Simulation summary

Within PBEsol, the (110) facet of ScTiIrNi (space group F4̄3m, no. 216) (6.6 Å film) is found to have a surface energy of 1.71 J/m2.